First-principles data

* am-InGaZnO4, In atom (neighbours O at 2.11, 2.11, 2.18, 2.24, 2.25 and 2.32 Å; nearest metal Zn at 2.93 Å; 4.83 Å from the defect) at an O vacancy (charge +1; the missing O was bonded to 1 Ga and 2 Zn; nearest metals Ga at 1.7 Å, Zn at 2.1 Å, Zn at 2.4 Å, Ga at 3.2 Å and Ga at 3.4 Å): LAK on r²SCAN geometries (remark: not checked against measurements; a learned potential made the glass; it may ionize in a larger cell; the isotropic part lacks core polarization; this form is never the stable one in HSE06) isotropic ¹¹⁵In hyperfine coupling 227 MHz, principal ¹¹⁵In hyperfine value (smallest in size) 221 MHz, principal ¹¹⁵In hyperfine value (middle in size) 222 MHz, principal ¹¹⁵In hyperfine value (largest in size) 238 MHz